With DFT-r2SCAN, we obtain for Ni diffusion in the Σ9 symmetric tilt grain boundary of fcc Al with (221) boundary plane and [1-10] tilt axis (remark: this method missed its lab check) a segregation energy from its most stable site in bulk Al (negative if bound) of -0.76 eV.